Simulation summary

## CuAlSe2 (P4_2/m), (101) face, 4.2 Å thick layer
PBEsol+D3(BJ) results
calculated smallest direct gap: 1.797 eV
experiment: bulk CuAlSe2 (I-42d): band gap = 2.7 eV

## Cs2PoCl2Br4 (I4/mmm), (101) face, 6.3 Å thick layer
HISS+SOC results
calculated smallest direct gap: 3.101 eV